Computed values

Crystal  System  Functional  Remark  Result
interstitial fluorine in an a-Ta2O5 stack contacted on both sides by TiN(001) electrodes, with an O excess of 5.2 nm⁻²  distance to the outermost electrode plane 2.0 Å, interface 1, sheet density 8.6×10¹³ cm⁻²  HSE06 hybrid DFT  one site in one model; not checked against measurements  formation energy at the electrode's Fermi level (against F2 molecules) -2.56 eV
H_O in a stack of (010)-oriented m-HfO2 between (110)-oriented Mo electrodes  N = 9.4×10¹³ cm⁻², m-HfO2 site coordinated to 3 Hf, 9.7 Å from the electrode's outermost plane at interface 1  HSE06 hybrid DFT  one site in one model; not checked against measurements  formation energy at the electrode's Fermi level (against H2 molecules and O2 molecules) 5.20 eV
substitutional F_O in the a-SiO2-based stack between TaN(001) electrodes, O excess 4.0 nm⁻²  within the amorphous SiO2 layer, d = 9.2 Å from the electrode's outermost plane, interface 1, 2 Si neighbours, 8.0×10¹³ cm^-2  LAK  one site in one model; a lone defect's would differ; not checked against measurements  formation energy at the electrode's Fermi level (against F2 molecules and O2 molecules) 2.06 eV